Crystal  Symmetry  Theory  Result
Er3Ir3Ga8  Immm  DFT-r2SCAN  plasma frequency ωp 3.0 eV; vF,rms 0.37 ×10⁶ m/s; Allen–Dynes logarithmically averaged phonon energy 13 meV; α²F(ω)/ω-weighted RMS phonon energy 16 meV; Eliashberg function moment 2∫ω α²F(ω) dω 120 meV²; phonon energy at which the cumulative electron-phonon coupling λ(ω) reaches half its total 12 meV
MgCdTe2  R3m, No. 160  r2SCAN + SOC  intrinsic conductivity per unit relaxation time (σ/τ) at T = 900 K 0.00016 ×10¹⁸ per Ω m s
Gd3YO6  R-3, No. 148  DFT-r2SCAN  avg. on-site spring constant k of Gd 235 N/m; avg. on-site spring constant k of Y 258 N/m; avg. on-site spring constant k of O 153 N/m
Li2CuSb  F-43m, No. 216  DFT-r2SCAN  effective e33 along the optimum direction 0.71 C m⁻²; maximum longitudinal piezoelectric coefficient d33* 5.4 pC/N; largest shear piezoelectric strain coefficient 9.4 pC/N; absolute hydrostatic piezoelectric constant dh 0.0 pC/N; highest longitudinal piezoelectric coefficient g 27.0 mV m/N; largest electromechanical coupling k_t² 1.7 %